| compound | system | functional | remark | result |
|---|---|---|---|---|
| tetragonal MoSi<sub>2</sub>(112) slab with one atom of its terminating Si plane replaced by Cl | Cl does not stay on-site when relaxed | BEEF-vdW on rescaled rev-vdW-DF2 geometries | the same calculation in rev-vdW-DF2 missed its lab check on pure metals | Cl_Si defect formation energy with chemical potentials fixed by gas-phase HCl minus ½ H<sub>2</sub> for Cl and the elemental solid for Si -0.14 eV; E<sub>segr</sub> from a like site at 4.4 Å depth to this site (negative if exothermic) -4.17 eV |
| Sn-doped Ir(111) (one substitutional Sn in the topmost layer) | - | r²SCAN+rVV10 on rescaled rev-vdW-DF2 geometries | the same calculation in rev-vdW-DF2 missed its lab check on pure metals | substitution energy E<sub>sub</sub> (Sn from solid α-Sn, Ir to solid Ir) -1.52 eV; E<sub>segr</sub> from a like site at 4.4 Å depth to this site (negative if exothermic) -2.15 eV |
| single Cu dopant replacing a host atom 4.6 Å under the Ru(10-10) surface | - | RPBE on rescaled rev-vdW-DF2 geometries | the same calculation in rev-vdW-DF2 missed its lab check on pure metals | formation energy of substitutional Cu on the Ru site (referenced to the elemental solids) 0.80 eV |
| Ni in place of one Si atom 4.6 Å below the Si-terminated NiSi2(111) surface | - | RPBE on rescaled rev-vdW-DF2 geometries | the same calculation in rev-vdW-DF2 missed its lab check on pure metals | E<sub>f</sub>(Ni_Si) referenced to solid Si and FM bulk Ni -0.41 eV |
| Ta_Si in δ-Ni<sub>2</sub>Si(100) (Ni termination, depth 3.5 Å) | cell edges b₀ < a₀ < c₀ | r²SCAN+rVV10 on rescaled rev-vdW-DF2 geometries | the same calculation in rev-vdW-DF2 missed its lab check on pure metals; the clean slab may be magnetic; metastable, as a structure with a displaced host atom lies lower | formation energy of substitutional Ta on the Si site (referenced to the elemental solids) 1.80 eV |
| tetragonal WSi<sub>2</sub>(112) slab with one atom of its terminating Si plane replaced by Ga | - | BEEF-vdW on rescaled rev-vdW-DF2 geometries | the same calculation in rev-vdW-DF2 missed its lab check on pure metals | energy change on replacing one silicon atom with gallium drawn from gaseous GaH<sub>3</sub> less 3/2 H<sub>2</sub>, the removed atom going to solid silicon -1.73 eV; E<sub>segr</sub> from a like site at 4.4 Å depth to this site (negative if exothermic) -1.11 eV |
| single Sn dopant replacing a host atom 3.7 Å under the Rh(100) surface | - | rev-vdW-DF2 | this method missed its lab check on pure metals | substitution energy E<sub>sub</sub> (Sn from solid α-Sn, Rh to solid Rh) -0.46 eV |
| Mg_Si in NiSi(111) (Ni/Si-terminated, site depth 4.9 Å) | cell edges b₀ < a₀ < c₀ | rev-vdW-DF2 | this method missed its lab check on pure metals | formation energy of substitutional Mg on the Si site (referenced to the elemental solids) 0.63 eV |
| C in place of one Co atom in the top plane of the ferromagnetic Co(0001) surface | C does not stay on-site when relaxed | BEEF-vdW on rescaled rev-vdW-DF2 geometries | the same calculation in rev-vdW-DF2 missed its lab check on pure metals | substitutional defect formation energy E<sub>f</sub> (μ_C from gas-phase CH<sub>4</sub> minus 2 H<sub>2</sub>, μ_Co from the ferromagnetic elemental solid) 3.01 eV; E<sub>segr</sub> from a like site at 4.0 Å depth to this site (negative if exothermic) -0.71 eV |
| single As dopant replacing a host atom 2.5 Å under the Mo(111) surface | - | RPBE on rescaled rev-vdW-DF2 geometries | the same calculation in rev-vdW-DF2 missed its lab check on pure metals | energy change on replacing one molybdenum atom with arsenic drawn from gaseous AsH<sub>3</sub> less 3/2 H<sub>2</sub>, the removed atom going to solid molybdenum 0.58 eV; E<sub>segr</sub> from a like site at 5.2 Å depth to this site (negative if exothermic) 0.20 eV |
| B in place of one Co atom 3.8 Å below the Si-terminated CoSi2(111) surface | - | BEEF-vdW on rescaled rev-vdW-DF2 geometries | the same calculation in rev-vdW-DF2 missed its lab check on pure metals; the thin clean slab is slightly more stable with its upper planes slid | ΔE for host + BH<sub>3</sub>(g) → host with B replacing one Co + 3/2 H<sub>2</sub>(g) + Co(s, ferromagnetic) 0.72 eV |
| Ta in place of one Al atom in the top plane of the Al/Ni-terminated NiAl(110) surface | - | RPBE on rescaled rev-vdW-DF2 geometries | the same calculation in rev-vdW-DF2 missed its lab check on pure metals | formation energy of substitutional Ta on the Al site (referenced to the elemental solids) 1.39 eV; E<sub>segr</sub> from a like site at 4.2 Å depth to this site (negative if exothermic) 0.11 eV |
| Sn_Al defect in the topmost plane of the Al-terminated (110) surface of Al<sub>3</sub>Ti | - | RPBE on rescaled rev-vdW-DF2 geometries | the same calculation in rev-vdW-DF2 missed its lab check on pure metals | substitution energy E<sub>sub</sub> (Sn from solid α-Sn, Al to solid Al) -0.35 eV; E<sub>segr</sub> from a like site at 5.4 Å depth to this site (negative if exothermic) -0.88 eV |
| S occupying a single Si vacancy 2.6 Å below the MnP-type RhSi(011) surface with Si termination | cell edges b₀ < a₀ < c₀ | r²SCAN+rVV10 on rescaled rev-vdW-DF2 geometries | the same calculation in rev-vdW-DF2 missed its lab check on pure metals | E<sub>sub</sub> (S from H<sub>2</sub>S(g) − H<sub>2</sub>(g), Si to Si(s)) 1.66 eV |
| Sb in place of one Ir atom 0.3 Å below the Al/Ir-terminated IrAl(110) surface | Sb relaxes off the site | BEEF-vdW on rescaled rev-vdW-DF2 geometries | the same calculation in rev-vdW-DF2 missed its lab check on pure metals | energy change on replacing one iridium atom with antimony drawn from gaseous SbH<sub>3</sub> less 3/2 H<sub>2</sub>, the removed atom going to solid iridium -0.46 eV; E<sub>segr</sub> from a like site at 4.4 Å depth to this site (negative if exothermic) -3.86 eV |
| Rh_Ta in a-TaB<sub>2</sub> | mean across local environments, one per site | PBEsol on r²SCAN geometries | not checked against measurements; a learned potential made the glass | substitutional energy with respect to bulk rhodium and bulk tantalum 1.19 eV |
| Ga in place of one Si atom 1.9 Å below the Si-terminated TaSi2(10-12) surface | - | rev-vdW-DF2 | this method missed its lab check on pure metals | energy change on replacing one silicon atom with gallium drawn from gaseous GaH<sub>3</sub> less 3/2 H<sub>2</sub>, the removed atom going to solid silicon -0.75 eV; E<sub>segr</sub> from a like site at 4.2 Å depth to this site (negative if exothermic) 0.22 eV |
| O_Co in CoAl(110) (Al/Co-terminated, site depth 0.2 Å) | O does not stay on-site when relaxed | RPBE on rescaled rev-vdW-DF2 geometries | the same calculation in rev-vdW-DF2 missed its lab check on pure metals; metastable, as the impurity lies lower away from the site | energy of substituting oxygen from gaseous H<sub>2</sub>O less H<sub>2</sub> for cobalt, with the removed atom going to ferromagnetic solid cobalt 0.20 eV; E<sub>segr</sub> from a like site at 4.1 Å depth to this site (negative if exothermic) -1.96 eV |
| single Ta_Si defect 0.6 Å beneath the Si-terminated (111) surface of C54-TiSi<sub>2</sub> | lattice constants ordered a < b < c | r²SCAN+rVV10 on rescaled rev-vdW-DF2 geometries | the same calculation in rev-vdW-DF2 missed its lab check on pure metals; the clean surface is partly reconstructed | formation energy of substitutional Ta on the Si site (referenced to the elemental solids) 2.35 eV; E<sub>segr</sub> from a like site at 4.4 Å depth to this site (negative if exothermic) 0.82 eV |
| Ru_Ti in Ti<sub>5</sub>Si<sub>3</sub>(0001) (Si/Ti-terminated, site depth 1.1 Å) | - | RPBE on rescaled rev-vdW-DF2 geometries | the same calculation in rev-vdW-DF2 missed its lab check on pure metals | formation energy of substitutional Ru on the Ti site (referenced to the elemental solids) -0.20 eV; E<sub>segr</sub> from a like site at 3.8 Å depth to this site (negative if exothermic) -0.05 eV |
| S_Rh in RhAl(110) (Al/Rh-terminated, site depth 4.3 Å) | - | r²SCAN+rVV10 on rescaled rev-vdW-DF2 geometries | the same calculation in rev-vdW-DF2 missed its lab check on pure metals | E<sub>sub</sub> (S from H<sub>2</sub>S(g) − H<sub>2</sub>(g), Rh to Rh(s)) 4.18 eV |
| C_Co in CoSi(100) (Co/Si-terminated, site depth 3.0 Å) | C does not stay on-site when relaxed | BEEF-vdW on rescaled rev-vdW-DF2 geometries | the same calculation in rev-vdW-DF2 missed its lab check on pure metals; the clean slab may be magnetic; metastable, as the impurity lies lower away from the site | substitutional defect formation energy E<sub>f</sub> (μ_C from gas-phase CH<sub>4</sub> minus 2 H<sub>2</sub>, μ_Co from the ferromagnetic elemental solid) 4.74 eV |
| single Ta dopant replacing a host atom 2.2 Å under the Ti(0001) surface | - | RPBE on rescaled rev-vdW-DF2 geometries | the same calculation in rev-vdW-DF2 missed its lab check on pure metals; magnetic, but relaxed without spin | formation energy of substitutional Ta on the Ti site (referenced to the elemental solids) 0.27 eV |
| Si in place of one W atom 4.6 Å below the W(100) surface | - | r²SCAN+rVV10 on rescaled rev-vdW-DF2 geometries | the same calculation in rev-vdW-DF2 missed its lab check on pure metals | formation energy of substitutional Si on the W site (referenced to the elemental solids) 0.91 eV |
| Mo in place of one Ti atom 4.2 Å below the TiN(100) surface | - | BEEF-vdW on rescaled rev-vdW-DF2 geometries | the same calculation in rev-vdW-DF2 missed its lab check on pure metals | formation energy of substitutional Mo on the Ti site (referenced to the elemental solids) 3.12 eV |
| Al/Ru-terminated (110) face of RuAl with one gallium atom substituted at a top-layer aluminum site | - | r²SCAN+rVV10 on rescaled rev-vdW-DF2 geometries | the same calculation in rev-vdW-DF2 missed its lab check on pure metals; the slab may have a lower magnetic state | energy change on replacing one aluminum atom with gallium drawn from gaseous GaH<sub>3</sub> less 3/2 H<sub>2</sub>, the removed atom going to solid aluminum -1.26 eV; E<sub>segr</sub> from a like site at 4.2 Å depth to this site (negative if exothermic) -0.41 eV |
| Rh_W in a-W<sub>64</sub>B<sub>20</sub>N<sub>16</sub> | mean across local environments, one per site | r2SCAN | not checked against measurements; a learned potential made the glass | substitutional energy with respect to bulk rhodium and bulk tungsten -0.25 eV |
| Hf in place of one Nb atom in the top plane of the Nb(110) surface | - | rev-vdW-DF2 | this method missed its lab check on pure metals | formation energy of substitutional Hf on the Nb site (referenced to the elemental solids) -0.19 eV; E<sub>segr</sub> from a like site at 4.6 Å depth to this site (negative if exothermic) -0.41 eV |
| Al/Sc-terminated (111) face of Al<sub>3</sub>Sc with one arsenic atom substituted at a top-layer aluminum site | - | RPBE on rescaled rev-vdW-DF2 geometries | the same calculation in rev-vdW-DF2 missed its lab check on pure metals; run without spin, though it may be magnetic | energy change on replacing one aluminum atom with arsenic drawn from gaseous AsH<sub>3</sub> less 3/2 H<sub>2</sub>, the removed atom going to solid aluminum -1.25 eV; E<sub>segr</sub> from a like site at 4.9 Å depth to this site (negative if exothermic) -0.92 eV |
| Be_Ta in a-Ta<sub>36</sub>Si<sub>14</sub>N<sub>50</sub> | mean across local environments, one per site | RPBE on r²SCAN geometries | not checked against measurements; a learned potential made the glass; only 1 site gave a value | substitutional energy with respect to bulk beryllium and bulk tantalum 0.30 eV |
| N_Pt in PtSi(011) (Si-terminated, site depth 1.0 Å) | cell edges b₀ < a₀ < c₀, N sits off the site in the optimized structure | rev-vdW-DF2 | this method missed its lab check on pure metals | energy change on replacing one platinum atom with nitrogen drawn from gaseous NH<sub>3</sub> less 3/2 H<sub>2</sub>, the removed atom going to solid platinum 2.12 eV; E<sub>segr</sub> from a like site at 4.0 Å depth to this site (negative if exothermic) 0.09 eV |
| substitutional Sn on one Si site 1.5 Å below the Si-terminated IrSi(011) surface | cell edges b₀ < a₀ < c₀ | rev-vdW-DF2 | this method missed its lab check on pure metals; metastable, as the impurity lies lower away from the site | substitution energy E<sub>sub</sub> (Sn from solid α-Sn, Si to solid Si) 1.64 eV |